Calculated properties

When FeNaO4P (space group Cmcm) is calculated with r2SCAN+U, the net spin moment is 0.00 μB per atom.

We ran r2SCAN+rVV10 on Hg3Se4Tl2 (space group Pnna) and found that its net spin moment is 0.00 μB per atom.

When Ge2KOs (space group R-3m) is calculated with r2SCAN+rVV10, the net spin moment is 0.00 μB per atom.

We ran r2SCAN+rVV10 on BMnO3 (space group R-3) (remark: the magnetic order is undecided) and found that its net spin moment is 0.20 μB per atom.

We ran r2SCAN+U on CoF3 (space group Cmmm) and found that its net spin moment is 0.00 μB per atom.

When RbCu2F7 (space group Cmmm) is calculated with r²SCAN, the net spin moment is 0.00 μB per atom.

We ran r2SCAN+rVV10 on AlCrO4H2 (space group P-3m1) and found that its net spin moment is 0.00 μB per atom.

We ran r²SCAN on C2Na2Pd (space group Pnnm) and found that its net spin moment is 0.00 μB per atom.

We ran r²SCAN on Al2Fe2Mo2O13 (space group P312) (remark: the magnetic order is undecided) and found that its net spin moment is 0.00 μB per atom.

When C5HoTa4 (space group R-3m) is calculated with GGA-PBE (remark: 4f moments left out), the net spin moment is 0.00 μB per atom.

When AgF3Ni (space group R-3c) is calculated with r2SCAN+U, the net spin moment is 0.00 μB per atom.

We ran r2SCAN+rVV10 on GeLi2SSe2 (space group Cmc21) and found that its net spin moment is 0.00 μB per atom.

When ThNF (space group P63mc) is calculated with HSE06, the net spin moment is 0.00 μB per atom.

When CsHg2I5 (space group P321) is calculated with r2SCAN+rVV10, the net spin moment is 0.00 μB per atom.

When Mg2Ni6BH (space group P63mc) is calculated with r²SCAN, the net spin moment is 0.00 μB per atom.

We ran r2SCAN+rVV10 on AgI4Rb3 (space group P-421c) and found that its net spin moment is 0.00 μB per atom.